Computed values

With r2SCAN, we obtain for a Ge-for-Al substitution in sapphire (alumina) (charge +1) (remark: such values missed their lab check, which had only other elements) an Al 2p XPS binding energy shift from the pristine host (initial-state approximation, one atom 2.7 Å away from the defect center) of 0.54 eV, a mean initial-state Al 2p binding energy shift of 3 atoms at 2.8 Å from the defect centre, relative to the pristine crystal of 0.46 eV and a mean initial-state Al 2p binding energy shift of 2 atoms at 3.3 Å from the defect centre, relative to the pristine crystal of 0.40 eV.